Calculated properties

C4H6N2S2Pb (Pmmn) by rVV10 => B0 13 GPa
Hf4Si2CN (P-3m1) by DFT (r2SCAN) => B0 180 GPa
TaNbInSi (P-3m1) by MACE-MPA-0 (machine-learned potential) => B0 123 GPa
CuCdHgGaSe4 (I-4) by PET-OMAD-S (machine-learned potential) => B0 58 GPa
BaRhWO6 (P312) by MACE-MPA-0 (machine-learned potential) => B0 74 GPa
KLiZnTe2 (I-4m2) by DFT (PBEsol) => B0 24 GPa
ordered MgS0.5Te0.5 (I-42d) by DFT (LDA) => B0 48 GPa
Mn3Ir (Pm-3m) by DFT (PBEsol) (remark: doubtful: the cell is unstable against strain in DFT) => B0 314 GPa
ZrInAl2 (P4/mmm) by vdW-DF2 => B0 72 GPa
TaMoCo5Ru (P4/mmm) by DFT (PBEsol) => B0 287 GPa
TaCuAl (Imma) by HISS => B0 182 GPa
C16H22Br6F2N2Si (P-1) by rVV10 => B0 14 GPa
Ge2C (C2221) by DFT (PBEsol) => B0 111 GPa
ordered Ba0.5Sr0.5In (R3m) by DFT (r2SCAN) => B0 19 GPa
Li3MgPt4Zn4 (Cm) by PET-OMat-S (machine-learned potential) => B0 103 GPa
Ni2GaSnAl (P2_1/m) by SevenNet-l3i5 (machine-learned potential) => B0 117 GPa
BeAl2P2 (P6_3/mmc) by DFT (PBEsol) (remark: doubtful: the cell is unstable against strain in DFT) => B0 82 GPa
CrCu2 (I4/mmm) by SG4 (remark: not the ground state; doubtful) => B0 199 GPa
Mo3Pt5 (P4/mmm) by DFT (r2SCAN) => B0 277 GPa
Al2TaC2 (C2/c) by DFT (r2SCAN) => B0 181 GPa
LaCoPdSb2 (P4/nmm) by SevenNet-0 (machine-learned potential) => B0 105 GPa
MgCoIrSn (F-43m), at the lattice parameters of MgRuIrSn by MACE-MPA-0 (machine-learned potential) => B0 112 GPa
Mn3Cu2IrSi6 (C2/m) by DFT (r2SCAN) => B0 217 GPa
La2Pd4GaAl3 (P-4m2) by PET-OMat-S (machine-learned potential) => B0 92 GPa